| formula | symmetry | system | functional | result |
|---|---|---|---|---|
| Cu2ZnSiS3Te | Cm | - | HSE | lattice parameter along the a axis 7.749 angstrom; b lattice parameter 7.565 angstrom; lattice parameter c 6.648 angstrom; mass density 4.601 g/cm3; mean NN distance 2.259 angstrom; β angle of the conventional unit cell 124.6 ° |
| CdHg4Zn3Te8 | Cm, no. 8 | mercury-site gold (Au_Hg) (site 1 of 4), 1-in-12 replacement | r²SCAN | lattice parameter along the a axis 7.790 angstrom; b lattice parameter 4.501 angstrom; lattice parameter c 29.79 angstrom; average of the 4 shortest interatomic distances from the doping site 2.711 angstrom; relative change in volume per atom -0.832 % |
| ScTiSnN | P-3m1, no. 164 | nitrogen-site carbon (C_N) (next to 6 Ti), 1-in-8 replacement | r²SCAN | lattice parameter along the a axis 3.224 angstrom; lattice parameter c 13.96 angstrom; average of the 6 shortest interatomic distances from the doping site 2.142 angstrom; relative change in volume per atom 0.301 % |
| Ti2CO | I41/amd | P substituting for C, 1 in 8 | r²SCAN | lattice parameter along the a axis 4.321 angstrom; lattice parameter c 8.879 angstrom; average of the 6 shortest interatomic distances from the doping site 2.313 angstrom; relative change in volume per atom 3.995 % |